DFT results

At the transition-state theory on rev-vdW-DF2//r2SCAN+rVV10 level, MoCl5 adsorbed on AlN(0001) with 0.75 ML NH2 + 0.25 ML NH3 on the surface Al atoms (1.00 nm² surface unit cell, gas-phase pressure of 10 Pa) (remark: not checked against measurements; includes a surface proton's move; the polar slab has an unscreened field) shows a log10 of the equilibrium site occupancy (fraction of sites) by the intact molecule at 250 °C, neglecting reactions of -5.9.

At the transition-state theory on optB88-vdW//r2SCAN+rVV10 level, (diisopropylamino)silane adsorbed on a full inhibitor layer of butanethiol (bound by BuSH → C4H9S* + ½ H2; 5.7 per nm²), less one molecule per cell, on clean Ru(0001) (1.57 nm² surface unit cell, gas-phase pressure of 10 Pa) (remark: not checked against measurements; with estimated vibrations) shows a log10 of the equilibrium site occupancy (fraction of sites) by the intact molecule at 250 °C, neglecting reactions of -7.2.

According to transition-state theory on HSE06-D3(BJ)//r2SCAN+rVV10, (cyclopentadienyl)tris(dimethylamido)hafnium adsorbed on a full inhibitor layer of 2,2,6,6-tetramethyl-3,5-heptanedione (enol) (bound by Hthd + OH* → C11H19O2* + H2O; 1.7 per nm²) on amorphous HfO2 with 6.7 OH per nm² (1.19 nm² cell, gas at 10 Pa) (remark: not checked against measurements; one patch of a glass that a learned potential made; with estimated vibrations) has a log10 of the equilibrium site occupancy (fraction of sites) by the intact molecule at 250 °C, neglecting reactions of -8.6.

According to transition-state theory on rev-vdW-DF2//r2SCAN+rVV10, bis(ethylcyclopentadienyl)ruthenium adsorbed on a full inhibitor layer of acetic acid (bound by AcOH → C2H3O2* + ½ H2; 7.4 per nm²), less one molecule per cell, on bare W(110) (1.48 nm² cell, gas at 10 Pa) (remark: not checked against measurements; with estimated vibrations) has a log10 of the equilibrium site occupancy (fraction of sites) by the intact molecule at 250 °C, neglecting reactions of -11.7.

According to transition-state theory on optB88-vdW//r2SCAN+rVV10, HfCl4 adsorbed on a full inhibitor layer of butyltrihydroxysilane (bound by Si(nBu)(OH)3 + NH2* → SiC4H11O3* + NH3; 3.4 per nm²), less one molecule per cell, on a-Si3N4 slab terminated by NH2 (4.3 nm⁻²) and NH (4.3 nm⁻²) (1.16 nm² surface unit cell, gas-phase pressure of 10 Pa) (remark: not checked against measurements; one patch of a glass that a learned potential made; the reference layer relaxed to a lower form; the slab has a lower form; with estimated vibrations) has a log10 of the equilibrium site occupancy (fraction of sites) by the intact molecule at 250 °C, neglecting reactions of 0.0.

At the transition-state theory on optB88-vdW//r2SCAN+rVV10 level, CF3COOH adsorbed on clean TiN(100) (1.16 nm² surface unit cell, gas-phase pressure of 10 Pa) (remark: not checked against measurements) shows a log10 of the equilibrium site occupancy (fraction of sites) by the intact molecule at 250 °C, neglecting reactions of -0.3.

At the transition-state theory on optB88-vdW//r2SCAN+rVV10 level, bis(tert-butylimido)bis(dimethylamido)molybdenum adsorbed on a full inhibitor layer of acetylacetone (enol) (bound by Hacac → C5H7O2* + ½ H2; 3.3 per nm²) on bare Mo(110) (1.54 nm² cell, gas at 10 Pa) (remark: not checked against measurements; with estimated vibrations) shows a log10 of the equilibrium site occupancy (fraction of sites) by the intact molecule at 250 °C, neglecting reactions of -7.2.

At the transition-state theory on optB88-vdW//r2SCAN+rVV10 level, H2 adsorbed on amorphous Al2O3 with 7.2 OH per nm², carrying the product of O-H* + RuO4 → O-RuO3(OH)* (1.11 nm² surface unit cell, gas-phase pressure of 10 Pa) (remark: not checked against measurements; one patch of a glass that a learned potential made; the slab has a lower form) shows a log10 of the equilibrium site occupancy (fraction of sites) by the intact molecule at 250 °C, neglecting reactions of -7.4.